First-principles data

At the ωB97M-V//r²SCAN+rVV10 level, butanethiol adsorbed on amorphous SiO2 with 4.1 F per nm² (1.45 nm² cell) (remark: not checked against measurements; one patch of a glass that a learned potential made; the slab has a lower form) shows a molecular adsorption energy (negative if bound) of -0.72 eV. At the r²SCAN+rVV10 level, (1,3-cyclohexadiene)(p-cymene)ruthenium adsorbed on a full inhibitor layer of acetylacetone (enol) (bound by Hacac + NH2* → C5H7O2* + NH3; 3.4 per nm²), less one molecule per cell, on NH₂/NH-terminated amorphous Si₃N₄ (4.3 NH₂/nm², 4.3 NH/nm²) (1.16 nm² cell) (remark: not checked against measurements; crowded by its periodic images; one patch of a glass that a learned potential made; the slab has a lower form) shows a molecular adsorption energy (negative if bound) of -0.87 eV. According to r²SCAN+rVV10, Mo(CO)6 adsorbed on a full inhibitor layer of hexanethiol (bound by HexSH → C6H13S* + ½ H2; 6.1 per nm²) on clean (110) facet of W (1.48 nm² cell) (remark: not checked against measurements) has a molecular adsorption energy (negative if bound) of -0.28 eV. At the r²SCAN+rVV10 level, RuO4 adsorbed on a full inhibitor layer of acetylacetone (enol) (bound by Hacac → C5H7O2* + ½ H2; 2.5 per nm²), less one molecule per cell, on clean (0001) facet of Ru (1.57 nm² cell) (remark: not checked against measurements) shows a molecular adsorption energy (negative if bound) of -4.53 eV.